Simulation summary

formula, system, functional, remark, result
amorphous In-Ga-Zn-O (In:Ga:Zn = 5:1:3), "O atom (bonded to 1 In, 1 Ga and 2 Zn; 2.61 Å from the defect) at an O vacancy holding two H (charge +2; as one H on metal and a hydroxyl; the missing O was bonded to 2 In and 2 Zn; nearest metals In at 1.9 Å, Zn at 2.1 Å, Zn at 2.2 Å, In at 2.6 Å and Zn at 3.7 Å)", r2SCAN, "not checked against measurements; a learned potential made the glass; without the cell's charged background, about 0.2 eV higher per unit of positive charge; with the core hole its sign may differ", "O 1s binding energy shift in the initial-state approximation, relative to the O mean in the pristine film 0.52 eV; initial-state ΔBE(O 1s) vs. the same atom without the defect 0.33 eV"
Si–Ge bond cleavage in Si(OH)3-Ge(SiH3)3 (a cluster model of SiGe) by OH⁻ in aqueous solution, "3 additional explicit water molecules, 1 M etchant, associative mechanism", PBE0-D3(BJ)/SMD//B3LYP-D4, this method missed its lab check; ωB97M-V's barriers for Ge and SiGe are far above those from measured etch rates, "ΔG‡(25 °C, largest rise from reactants or any earlier minimum) 64.8 kJ mol⁻¹; common logarithm of the transition-state theory (TST) rate per bond per second in 1 molar etchant at 25 °C 1.4"